[DFT (r2SCAN)] orthorhombic In5Sn3 (space group Cmcm): formation energy from the elements = 0.06 eV/atom
[r2SCAN+rVV10] Tl2NiSe2 (space group Pbam): formation energy from the elements = -0.39 eV/atom